DFT-PBE run on XeKr (Fm3̄m, #225) finished: magnetization M = 0.00 μ_B/atom
r²SCAN+rVV10 run on SbAsS3 (P21/c) finished: calculated energy band gap = 1.91 eV; vs lab value: SbAsS3 (amorphous): optical gap 1.93 eV (film, 298 K, indirect allowed Tauc fit, as-prepared, optical transmission)
DFT (r2SCAN) run on KBi2Te3 (P-3m1) finished: ΔHf = -0.47 eV/atom
r²SCAN+rVV10 run on BaPN₂I (C222₁, #20) finished: ρ = 5.24 g/cc, atomization energy per atom = 4.51 eV/atom